Simulation summary

At the DFT-r2SCAN level, GaAuSe$_{2}$ (space group P4$_{2}$/m) (+2% biaxial strain in the (110) plane) shows a softest optical mode frequency at q = 0 (negative if unstable) of 43.21 cm^-1.
According to DFT-HSE06, Pt$_{4}$Nb$_{3}$ (space group I4/mmm) has a softest optical mode frequency at q = 0 (negative if unstable) of 67.39 cm^-1.